First-principles data

| crystal | space group | method | density [g/cm³] | energy above competing phases [meV/atom] | cohesive energy [eV/atom] | lab value |
|---|---|---|---|---|---|---|
| elpasolite K2NaRhF6 | Fm-3m | DFT (PBE) | 3.43 | -59 | 3.93 | density = 3.57 g/cm³ (elpasolite, powder) |